| formula | space group | system | functional | remark | defect formation energy at the valence band maximum (q = -4) [eV] |
|---|---|---|---|---|---|
| Sr4Ta2O9 | P63/m, hexagonal | vanadium replacing Ta, Δμ at the growth limit of lowest defect ΔH_f | r2SCAN with HSE06 band edges | further charges may be stable | 20.21 |